Simulation summary

orthorhombic Hf3Pd4Si4 (#71), on the lattice of Nb3Pd4Si4 | r2SCAN+SOC | calculated electronic band gap: 0.00 eV
rhombohedral Cr3Fe3Ge2 (#155), on the lattice of Cr3Mo3Ge2 | DFT (PBEsol) | calculated electronic band gap: 0.00 eV
tetragonal silica (#141), +1% uniaxial strain along [100], other dimensions held | DD-RSH-CAM | calculated electronic band gap: 11.79 eV [expt.: unstrained SiO2 (phase not stated): band gap 9.0 eV (300 K)]
trigonal BaPbAu2As2 (#164), -0.8% biaxial strain in the (11-20) plane | HSE06 hybrid DFT | calculated electronic band gap: 0.00 eV